Simulation summary

Ca4Sn2Te3Se3 (space group C2/m) by PET-OMat-S (machine-learned potential) => bulk modulus 41 GPa